Calculated properties

- tetragonal ordered PdNiGe0.5Si0.5 in P4mm, Au substitutional on Ni, 1 in every 8 substituted: DFT-HSE06 energy of substitution 1.95 eV
- TaSn4Se10 in P-3m1, As substituting for Se (site 2 of 5), 1 in 30: rVV10 energy of substitution 1.35 eV
- Hg3ZnSe4 in I-42m, Tl substituting for Hg (site 2 of 2), 1 in 12: BLYP+D3 (remark: doubtful: it includes the strain energy of another functional's geometry) energy of substitution -0.33 eV
- hexagonal LaAgSb in P6_3/mmc, Ge substitutional on Sb, 1 in every 12 substituted: PET-MAD-S 1.6 (machine-learned potential) energy of substitution 0.52 eV
- orthorhombic ordered In0.25Ga0.5Al0.25As in Amm2, Zn substitutional on Al, 1 in every 4 substituted: AM05 (remark: doubtful: it includes the strain energy of another functional's geometry) energy of substitution 1.10 eV
- Pd2AuAl in P4/mmm, Li substituting for Pd, 1 in 16: DFT-PBEsol energy of substitution 0.31 eV
- orthorhombic SrAg2GeS4 in I222, Cu substitutional on Ag, 1 in every 8 substituted: DFT-PBEsol energy of substitution -0.09 eV
- monoclinic ordered Mg0.25Cd0.75S0.75Te0.25 in Cm, Bi substitutional on Te (next to 3 Cd and 1 Mg), 1 in every 4 substituted: DFT-r2SCAN energy of substitution 2.11 eV
- orpiment (As2S3), Sb substitutional on As (site 2 of 2), 1 in every 16 substituted: rVV10 energy of substitution -0.21 eV
- orthorhombic Ba5GaSi2 in Fmmm, La substitutional on Ba (13-fold site), 1 in every 20 substituted: DFT-HSE06 energy of substitution -0.42 eV
- ZrS in P4/nmm, Pb substituting for Zr, 1 in 16: OFR2 energy of substitution 3.24 eV
- rhombohedral Y4AuCu2Zn in R-3m, Li substitutional on Au, 1 in every 4 substituted: PET-OMat-S (machine-learned potential) energy of substitution 1.97 eV